Computed values

We ran MACE-MPA-0 (machine-learned potential) on Cu₃Zn(11-20) (R-3m) (slab thickness = 3.8 Å) and found that its E_surf is 1.3 J/m2.
We ran PBE+U on the neutral Va_{Se} defect in Se (P3₁21) (27-atom supercell, referenced to the pure elements) (remark: doubtful: it includes the strain energy of another functional's geometry) and found that its E_form is 0.9 eV.
We ran PBE0@PBE on InGaAl₂N₄(010) (Cm) (slab thickness = 6.5 Å) and found that its calculated direct band gap is 3.425 eV.
When TiMoN₂ (P-3m1) is calculated with SevenNet-l3i5 (machine-learned potential) (remark: without LO-TO splitting), the highest phonon wavenumber at q = 0 (without LO–TO splitting) is 571 cm⁻¹.
We ran PET-OMat-S (machine-learned potential) on AgCuSn (I4/mmm) and found that its formation energy is 0.0 eV per atom.
We ran PBEsol on orthorhombic RuTe₂(010) (slab thickness = 12.8 Å) and found that its average distance from each atom to its closest neighbor is 2.575 Å, its separation of the film's two opposite outermost atomic planes is 11.34 Å and its min. internuclear distance is 2.490 Å.
When a two-dimensional (2D) nanosheet of WMoTe₄ (Pmma) (1 monolayer) is calculated with HSE06@PBE, the valence band maximum below the vacuum level is 4.9 eV.
When the (11-20) surface of In2Ga2AlSb5 (R3m) (6.8 Å film) is calculated with HSE06, the calculated direct band gap is 0.955 eV.
When the (11-20) surface of HfNbC2 (R-3m) (6.4 Å film) is calculated with rev-vdW-DF2, the N(E) within ~0.2 eV of EF is 0.421 states/eV per atom.
We ran PBE on CsRbClBr (P4/mmm) and found that its atomic volume is 44 Å3/atom.
When Cd₂SeS (P-4m2) is calculated with B3LYP, the calculated band gap Eg is 2.1 eV.
We ran PBE+D3(BJ) on a two-dimensional (2D) nanosheet of Sn₄S₅Se₃ (P3m1) (2-layer) (remark: doubtful) and found that its valence band maximum below the vacuum level is 6.0 eV.